DFT results

[DFT (r2SCAN)] O-doped asymmetric Σ75 (3 -4 0)/(2 -11 10) grain boundary (52.2°) in CsCl-type NiAl, lowest-energy configuration found, 1.63 solute atoms/nm² (remark: not checked against measurements; the solute changed the boundary's structure; counted from an added atom in the bulk, though it's lower there on a host's site; a lower structure may exist; may depend on the cell's size): segregation energy from an interstitial site in bulk NiAl (negative if bound) (mean per solute atom) = -2.76 eV